Computed values

| crystal | symmetry | system | functional | result |
|---|---|---|---|---|
| rhombohedral InTi$_{2}$S | R3m, #160 | - | r²SCAN | V$_{zz}$ at the In nucleus -19.7 ×10²¹ V/m²; asymmetry parameter of the electric field gradient at In 0.00; modulus of the indium nuclear quadrupole coupling e²Qq/h 368 MHz; max. NQR freq. (In) 61.3 MHz; V$_{zz}$ at the S nucleus 0.29 ×10²¹ V/m²; asymmetry parameter of the electric field gradient at S 0.00 |
| tetragonal Ir$_{2}$Ta$_{2}$La | I4/mmm, #139 | recoil-free γ-ray resonance absorption by iridium-193 | r²SCAN | δ(Ir) relative to metallic Ir 2.67 mm/s |
| monoclinic NpY$_{3}$Ca$_{2}$N$_{6}$ | C2/m, #12 | - | r²SCAN | occupation n_2p per N atom 4.2; occupied N 2p band centre relative to the VBM -2.35 eV |
| C7H5FN2S | P21/c | - | r2SCAN+SOC | SOC-induced valence-band spin splitting 0.00 meV; spin-splitting coefficient α$_{VB}$ 0.00 eV Å; energy separation of the spin-split conduction bands 0.00 meV; SOC-induced spin-splitting parameter α (conduction band) 0.00 eV Å |
| tetragonal RhCo$_{2}$Nb | P4/mmm, #123 | - | r²SCAN | modulus of the cobalt nuclear quadrupole coupling e²Qq/h 43.6 MHz; max. NQR freq. (Co) 9.14 MHz; V$_{zz}$ at the Rh nucleus -6.77 ×10²¹ V/m²; asymmetry parameter of the electric field gradient at Rh 0.00 |
| trigonal Mn$_{2}$ZrC$_{2}$ | P$\bar{3}$m1, #164 | - | r²SCAN | shear elastic modulus 128 GPa; Young's modulus E 324 GPa; Poisson's ratio σ 0.26; calculated density 6.87 g/cm3; bulk modulus −V(∂P/∂V) 229 GPa; universal elastic anisotropy index 0.35 |
| orthorhombic Ga$_{2}$PtLa | Cmcm, #63 | - | r²SCAN | V/N 21 Å³/atom |
| monoclinic VSnAgO$_{5}$ | C2/c, #15 | - | r²SCAN | Bader volume averaged over Ag sites 19.0 Å3; Bader volume averaged over Sn sites 9.8 Å3; Bader volume averaged over V sites 7.5 Å3; Bader volume averaged over O sites 14.3 Å3 |
| lisitsynite (KSi$_{2}$BO$_{6}$) | - | - | r²SCAN | V$_{zz}$ at the K nucleus -1.46 ×10²¹ V/m²; asymmetry parameter of the electric field gradient at K 0.59; modulus of the potassium nuclear quadrupole coupling e²Qq/h 2.14 MHz; max. NQR freq. (K) 1.13 MHz; V$_{zz}$ at the B nucleus 0.095 ×10²¹ V/m²; asymmetry parameter of the electric field gradient at B 0.68 |
| trigonal Au$_{2}$RbCs$_{3}$H$_{6}$ | P$\bar{3}$m1, #164 | - | r2SCAN+rVV10 shifted to the HSE06 gap | ordinary refractive index at 589 nm 2.04; index of refraction along c at a wavelength of 589 nm 1.91 |
| monoclinic ZnPd$_{6}$Sr$_{2}$Si | C2/m, #12 | - | r²SCAN | modulus of the zinc nuclear quadrupole coupling e²Qq/h 28.0 MHz; max. NQR freq. (Zn) 8.29 MHz; V$_{zz}$ at the Si nucleus -4.69 ×10²¹ V/m²; asymmetry parameter of the electric field gradient at Si 0.02 |
| Rb2LiGdCl6 | Fm-3m | - | r2SCAN+rVV10 | m(Gd) 6.94 μB |
| K2Mg5Pb3 | I4/mmm | - | r²SCAN | Pb 6s PDOS at E$_{F}$ (states/eV/Pb atom) 0.011; Pb 6p PDOS at E$_{F}$ (states/eV/Pb atom) 0.82 |
| tetragonal In$_{8}$RhHo$_{2}$ | P4/mmm, #123 | - | r²SCAN | colour parameter L* 84; color coordinate a* -2; colour coordinate b* 1; chroma (C*$_{ab}$) 2 |
| La4Mg5Co2 | P2/m | - | r²SCAN | V$_{zz}$ at the Co nucleus 5.02 ×10²¹ V/m²; asymmetry parameter of the electric field gradient at Co 0.97; modulus of the cobalt nuclear quadrupole coupling e²Qq/h 51.0 MHz; max. NQR freq. (Co) 9.82 MHz |
| trigonal PuCaKCl$_{6}$ | P$\bar{3}$1c, #163 | - | r2SCAN+U | enthalpy of formation -2.5 eV/atom |